Simulation summary

r²SCAN run on rhombohedral Ta9Au2 (11-20) surface [#166] finished: surface energy σ = 2.31 J/m^2
r2SCAN+rVV10 run on monoclinic CdBe4Te5 (10-3) surface [#4] finished: surface energy σ = 0.47 J/m^2